Crystal, Symmetry, Functional, Intrinsic resistivity at 300 K [micro-ohm cm]
AuAg2In, P3m1, DFT-r2SCAN, 8.2